Crystal & Symmetry & Case & Functional & Remark & Zn 2p BE shift vs. pristine crystal [eV] \\
\hline
InGaZnO$_{4}$ (IGZO) & P2/m & O-Al pair (O$_\text{i}$–Al$_\text{Ga}$), Ga and Zn ordered in rows, charge +2, atom: Zn with 5 O at 1.94 to 2.29 Å, 2.8 Å from the defect & HSE06 ΔSCF on r²SCAN geometries & such values missed their lab check, which had only other elements & 1.09 \\